| Formula | Space group | Theory | Result |
|---|---|---|---|
| Cs3YBi2 | Ibam | r2SCAN+rVV10 | shortest Y–Bi distance 3.10 angstrom; shortest Cs–Bi distance 3.85 angstrom |
| CrNb2Ti8Sb5 | I422 | r²SCAN | shortest Cr–Sb distance 2.66 angstrom; nearest-neighbour spacing d(Nb–Nb) 2.66 angstrom; shortest Ti–Cr distance 2.75 angstrom; shortest Ti–Sb distance 2.78 angstrom |
| Mg2IrSi | P63/mmc | r²SCAN | shortest Ir–Si distance 2.41 angstrom; shortest Mg–Ir distance 2.82 angstrom |
| Ag2Ca3Ba | C2/m | r²SCAN | nearest-neighbour spacing d(Ag–Ag) 3.00 angstrom; shortest Ca–Ag distance 3.08 angstrom; shortest Ba–Ag distance 3.39 angstrom |